Simulation summary

* YHf2Al4 (I4/mmm): MACE-MPA-0 (machine-learned potential) Hill shear modulus 43.92 GPa, E_VRH 114.6 GPa, second-order elastic constant C11 173.6 GPa, second-order elastic constant C12 65.46 GPa, second-order elastic constant C13 58.78 GPa, second-order elastic constant C33 169.9 GPa
* VWMoPd (P4mm), P4mm order with 43% unlike pairs: SOGGA (remark: doubtful: it includes the strain energy of another functional's geometry) energy per atom referenced to the I4mm atomic arrangement -32.46 meV atom⁻¹